Simulation summary

compound	symmetry	functional	unscreened Drude plasma frequency ħω_p [eV]	first (lowest) plasmon energy [eV]	plasmonic quality factor −ε1/ε2 at 633 nm	solar absorptance αs (opaque) [%]	light transmittance τv of a 10 nm layer [%]	average interband ε₂ between 800 and 2500 nm
cubic Ca1 Rh4 Th1	F4̄3m, cubic	DFT (r2SCAN)	2.97	10.10	0.56	36	25	62